{"formula": "C15 TaCr2", "case": "cell and coordinates from the r²SCAN meta-GGA", "xc": "r2SCAN + spin-orbit coupling", "mean Fermi velocity [×10⁵ m/s]": 3.40}
{"formula": "Hf6PtAl2", "sg": "P-62m", "case": "cell and coordinates from the r²SCAN meta-GGA", "xc": "DFT (PBEsol)", "mean Fermi velocity [×10⁵ m/s]": 3.89}
{"formula": "Y2BiO2", "sg": "I4/mmm", "case": "r2SCAN structure", "xc": "DFT (r2SCAN)", "mean Fermi velocity [×10⁵ m/s]": 12.4}
{"formula": "Y2ReC2", "sg": "Pnma", "case": "at the r2SCAN equilibrium geometry, lattice constants ordered b < a < c", "xc": "LAK", "mean Fermi velocity [×10⁵ m/s]": 3.74}
{"formula": "MgGa2", "sg": "P63/mmc", "case": "cell and coordinates from the r²SCAN meta-GGA", "xc": "LAK", "mean Fermi velocity [×10⁵ m/s]": 9.40}